First-principles data

[r2SCAN+SOC] InTaO3 (space group C2/m): undoped Seebeck coefficient at 900 K in the density-of-states scattering model = -926 uV/K
[HSE06] Ba3NiO4 (space group R-3): calculated bandgap = 3.6 eV
[r2SCAN+rVV10 shifted to the HSE06 gap] C12H6N2S4 (space group P21/c): ideal PCE at 0.5 μm absorber thickness (direct transitions only) = 11.1 %
[r²SCAN] La6InGa (space group P4/mmm): paramagnetic Curie–Weiss temperature = 59 K, spin-wave bandwidth = 231 meV, spin-wave exchange stiffness D = 654 meV Å², A_exch = 1.5 pJ/m
[r2SCAN+rVV10 and r2SCAN] Sr2MgBiSb (space group Cmc21): polaron effective mass m_p* (holes) = 0.64 m_0
[r2SCAN+rVV10 with HSE06 band edges] WO(P2O7) (space group C2/m), molybdenum substituting for tungsten (Mo_W), at the chemical potential limit most favorable to the defect (remark: further charges may be stable): E_f(q = 0, E_F = E_VBM) = 0.05 eV, E_f(q = -1, E_F = E_VBM) = 3.11 eV
[HSE06] WO2F (space group C2/c): electronic contribution to the dielectric constant = 7.22, RI = 2.69, optical birefringence = 1.152, normal-incidence reflectance below the band gap = 0.209, electronic part of the polarisability (α_el) = 9.53 Å³ per formula unit
[r2SCAN+SOC] CsCaMnBr5 (space group C2/c): manganese orbital moment m_orb for the [1 0 0.07] spin direction = 0.014 μB, Mn orbital moment for magnetization along the b axis = 0.013 μB